C1 N2 V1 W2 (space group P3m1, No. 156) / PET-MAD-S 1.6 (machine-learned potential) / formation energy -0.53 eV per atom